Simulation summary

| Compound | Symmetry | Case | Functional | Remark | Result |
|---|---|---|---|---|---|
| wurtzite aluminum nitride | P63mc, hexagonal | Ge_Al-Ge_Al associate, charge +1, spin 1/2, about Cs symmetry, nucleus: Al with 4 N at 1.88 to 1.90 Å, 3.16 Å from the atom with the most spin, mean of 2 alike | DD-PBE0 on HSE06 geometries | this charge is never the stable one | aluminum-27 nuclear quadrupole coupling eQV_zz/h -2.20 MHz; net spin within the atom's Voronoi cell 0.009 electrons |
| θ-alumina | C2/m, monoclinic | V_O-H_i associate, charge 0, spin 1/2, on the O site with 3 Al at a mean 1.79 Å, about Cs symmetry, nucleus: Al with 1 H at 1.72 Å and 5 O at 1.85 to 2.01 Å, 3.37 Å from the atom with the most spin | HSE | this charge is never the stable one; the sign means little, as η is near 1 | aluminum-27 nuclear quadrupole coupling eQV_zz/h 4.68 MHz; EFG asymmetry (Vxx − Vyy)/Vzz 0.96 |